| Formula | Space group | System | experiment | Functional | Remark | Result |
|---|---|---|---|---|---|---|
| HfPdSe4 | P2/m, #10 | - | - | DFT (PBE) | - | calculated band gap 0.0 eV |
| MgHgZnTe3 | P3m1 | -1.5% biaxial strain in the (0001) plane | - | PBE0@PBE | - | calculated smallest direct gap 1.752 eV |
| FeNbO8Sr4 | Cmmm, #65 | - | - | DFT (r2SCAN) | - | largest spin moment on one atom 4.120 μB |
| Al4SSe2Te | - | 2D form, +2% uniaxial strain in its plane, at right angles to a shortest lattice vector | - | DFT (PBEsol) | doubtful | electron affinity 3.9 eV |
| Co3Ge2 | P-6m2, #187 | - | - | DFT (PBEsol) | - | elastic constant C13 103.2 GPa; elastic constant C33 367.4 GPa; elastic constant C44 64.71 GPa; largest spin moment on one atom 0.786 μB; Poisson's ratio (Hill average) 0.327; longitudinal speed of sound in a polycrystal 5.800 km/s |
| Pb2Rh | I4/mcm, #140 | - | - | WC | - | density of states within about 0.2 eV of the Fermi level 0.540 states/eV per atom |
| rock salt MgO | - | +2.4% biaxial strain in the (111) plane | - | PET-OMAD-S (machine-learned potential) | - | energy relative to the unstrained cell 12.58 meV/atom; mean in-plane stress, positive in tension 8.458 GPa |
| HgZn2Sn | F-43m | - | - | DFT (PBEsol) | - | energy of formation 0.2 eV/atom |
| Al2Ga4P3Sb3 | P-4m2, #115 | P-4m2 order with 22% unlike pairs | - | hybrid DFT (HSE06) | - | calculated smallest direct gap 0.996 eV |
| CuLaS2 | P21/c, #14 | at 16 GPa | - | DFT (PBEsol) | - | longest distance from S to its first shell of neighbours 2.399 Å; change in volume -14.57 % |
| F6HfK2 | Fm-3m, #225 | - | - | DFT (r2SCAN) | doubtful | volume 17 Å³/atom |
| CoIr2Ru | C2/m, #12 | - | - | DFT (PBE) | - | net moment 0.3 μB/atom |
| AlInN3Sc | Cm, #8 | - | - | DFT (PBEsol) | - | lattice constant a 16.17 Å; lattice constant b 3.112 Å; lattice constant c 5.477 Å; density 5.837 g/cm³; mean distance to the nearest neighbour 2.103 Å; β of the conventional cell 109.1 ° |
| Fe5GeNiSn | Amm2, #38 | - | - | PET-OMat-S (machine-learned potential) | - | shear modulus (Hill average) 54.30 GPa; Young's modulus (Hill average) 141.2 GPa; Poisson's ratio (Hill average) 0.300; longitudinal speed of sound in a polycrystal 4.731 km/s; transverse speed of sound in a polycrystal 2.527 km/s; elastic Debye temperature 358.1 K |
| K4SbVO6 | P3 | - | - | DFT (PBE) | - | mean electron mass 1.57 m_e |
| Cu3Ni | Pmmm, #47 | -3.6% biaxial strain in the (001) plane, other dimensions held | - | MACE-MPA-0 (machine-learned potential) | - | energy relative to the unstrained cell 35.75 meV/atom; mean in-plane stress, positive in tension -15.18 GPa |
| In2Se3 | - | 2D form | - | HSE06@PBE | - | electron affinity 5.6 eV |
| IrSi8Ti4W3 | Pm, #6 | at 8 GPa | - | DFT (PBE) | - | density of states within about 0.4 eV of the Fermi level 0.599 states/eV per atom |
| Zn2SSe | P-4m2 | +0.5% biaxial strain in the (001) plane | - | CHGNet 0.3.0+D3(BJ) (machine-learned potential) | - | lowest optical phonon at the zone centre (negative if imaginary) 86.51 cm⁻¹ |
| SnCdS2 | P4/mmm | +3% uniaxial strain along [100], other dimensions held | - | PET-OMAD-S (machine-learned potential) | without LO-TO splitting | top optical phonon 194 cm-1 |
| NbS2 | - | 2D form | - | DFT (PBEsol) | - | work function 5.3 eV |
| TaWMo2Se8 | Pmm2 | +2% biaxial strain in the (010) plane | - | GFN1-xTB (tight binding) | - | density of states within about 0.4 eV of the Fermi level 0.305 states/eV per atom; energy relative to the unstrained cell 8.084 meV/atom; mean in-plane stress, positive in tension 3.256 GPa |
| PdPtSi | F-43m, #216 | - | - | DFT (PBE) | - | volume 16 Å³/atom |
| β-As2Mg3 | P-3m1, #164 | +1% biaxial strain in the (10-10) plane | unstrained As2Mg3 (cubic, Ia-3): band gap 2.6 eV | HSE06@PBE | - | calculated smallest direct gap 1.641 eV |
| YAlO3 | R32 | - | - | DFT (PBEsol) | - | calculated smallest direct gap 4.257 eV |
| Ag6AlSn | Pmm2 | - | - | MACE-MPA-0 (machine-learned potential) | without LO-TO splitting | top optical phonon 184 cm-1 |
| Al2Ga3InN6 | R3, #146 | +1.5% biaxial strain in the (0001) plane | - | DFT-LDA | - | hole mass (harmonic mean over directions) 0.492 m_e |
| InB5P6 | Amm2 | - | - | PET-OMAD-S (machine-learned potential) | doubtful: it includes the strain energy of another functional's geometry | energy of formation 0.3 eV/atom |
| FeO6Pb2Ta | Fm-3m, #225 | - | - | DFT (PBE) | - | net moment 0.5 μB/atom |
| Bi2GeSeTe3 | Imm2, #44 | - | - | DFT (PBEsol) | - | volume 32 Å³/atom |
| ordered InP0.5As0.5 | P-4m2, #115 | - | - | DFT-LDA | - | lowest optical phonon at the zone centre (negative if imaginary) 56.11 cm⁻¹ |
| T1-phase NaNbO3 | Cmcm, #63 | - | - | MACE-MPA-0 (machine-learned potential) | - | energy relative to the Pm-3m structure -18.51 meV/atom |